Simulation summary

[r2SCAN-L] rhombohedral GaZn3Y2La2 in R3m, #160: DOS within ~0.4 eV of E_F = 0.895 states/eV per atom
[DFT (r2SCAN)] hexagonal AlB2 in P6/mmm, #191, Li atom occupying an Al lattice site, 1 in every 24 substituted: DOS within ~0.4 eV of E_F = 0.106 states/eV per atom
[r2SCAN-L] Zr8C3N4 in C2/m, neutral Zr vacancy (next to 3 C and 3 N), 30-atom cell: DOS within ~0.4 eV of E_F = 0.300 states/eV per atom
[BEEF-vdW] orthorhombic PtIrNb2Ca in Fmm2, #42: DOS within ~0.4 eV of E_F = 0.822 states/eV per atom